Computed values

- monoclinic Zn₂Sn₂As₃P (No. 5), C_P center, under the most favorable growth conditions for the defect: r²SCAN+rVV10 with HSE06 band edges energy of formation for net charge 0 with the electron chemical potential at the VBM 2.66 eV, energy of formation for net charge -1 with the electron chemical potential at the VBM 2.68 eV